DFT results

At the revTPSS level, niobium iron antimonide half-Heusler shows a local spin moment on Nb of 0.00 μB and a local spin moment on Fe of 0.00 μB.

According to r²SCAN+D3, NbCo$_{3}$ (space group P6$_{3}$mc, No. 186) has a local spin moment on Nb of 0.31 μB and a local spin moment on Co of 1.79 μB.

At the optB88-vdW level, NbMn2 (space group P63/mmc) shows a local spin moment on Nb of 0.02 μB and a local spin moment on Mn of 0.83 μB.

According to OFR2, GaNb$_{4}$S$_{8}$ (space group F$\bar{4}$3m, No. 216) has a local spin moment on Nb of 0.00 μB.

At the vdW-DF-cx level, A15 triniobium aluminide (space group Pm$\bar{3}$n, No. 223) shows a local spin moment on Nb of 0.00 μB.

At the LAK level, C15 NbCo$_{2}$ shows a local spin moment on Nb of 0.56 μB and a local spin moment on Co of 2.17 μB.

At the SCAN level, C15 NbCr2 (space group Fd-3m) shows a local spin moment on Nb of 0.00 μB and a local spin moment on Cr of 0.00 μB.